Computed values

Compound, Symmetry, Functional, Result, expt.
CrGe3S8F48, C2/m, r²SCAN+rVV10, bulk modulus 18 GPa, -
vanadium nitride, I4/mmm, r²SCANh, calculated band gap 0.87 eV, "VN (NaCl type, Fm-3m): band gap = 0 eV (a metal, no gap)"